Simulation summary

## K2VO2(PO4) (Pc)
r2SCAN results
net moment: 0.00 μB per atom

## Nb2TeSe2O12 (C2)
HSE06+D3 results
energy of formation: -1.54 eV per atom

## surface with HS–Si(O)–Si–F dimers under +0.5% strain
VASP (PBE, half hole) results
Si 2p shift of the right atom: 0.96 eV

## BiAsO4 (I41/a)
r2SCAN results
net moment: 0.00 μB per atom

## zinc-blende GaP
r2SCAN results
density: 4.13 g/cm³
energy above competing phases: -459 meV/atom
cohesive energy: 3.64 eV/atom
experimental value: density = 4.14 g/cm³ (zincblende, 300 K), cohesive energy = 3.51 eV per atom (zincblende)

## CaAuAl2 (Cmcm)
r2SCAN results
net moment: 0.00 μB per atom

## Er2Ru2Pb (Cmmm)
r2SCAN results
energy of formation: -0.41 eV per atom

## KBi2CuTe4 (R3m)
a learned potential, on a structure that the potential relaxed and DFT didn't results
volume by a learned potential, on a structure that it relaxed and DFT didn't: 32.43 Å³ per atom
formation energy by a learned potential, on a structure that it relaxed and DFT didn't: -0.348 eV per atom
energy above rivals by a learned potential, on a structure that it relaxed and DFT didn't: 45 meV per atom

## ThCu2Sn (P63/mmc)
r2SCAN results
density: 9.94 g/cm³
energy above competing phases: -12 meV/atom
cohesive energy: 4.65 eV/atom
states at Fermi level: 0.13 per eV per atom

## TbPtP (P-6m2), (10-11) surface
RPBE results
energy of CH4's fragments side by side in RPBE: 0.17 eV

## SiC: 4H-SiC with 1 B, 2 C and 1 N added, and 1 Si removed, in charge state +1, structure 5a9776
r2SCAN results
energy from the start: -0.11 eV

## LuSi (Pnma), (110) surface
PBE results
surface energy: 1.32 J/m²